Simulation summary

Within PBEsol on HSE06 geometries, a Ga_As center in ZB GaAs (charge -1, spin 1/2, about C3v symmetry, nucleus: As with 4 Ga at 2.45 to 2.46 Å, 4.1 Å from the atom with the most spin, mean of 3 alike) is found to have an eQV_zz/h at the ⁷⁵As nucleus of 15.1 MHz and an atomic spin population (Voronoi partitioning) of 0.042 electrons.